{"formula": "CuNa5O2Te", "sg": "P4/mmm", "xc": "DFT-r2SCAN", "bulk modulus B0 [GPa]": 36}
{"formula": "Cs2H6InNa", "sg": "Fm-3m", "xc": "DFT-r2SCAN", "bulk modulus B0 [GPa]": 24}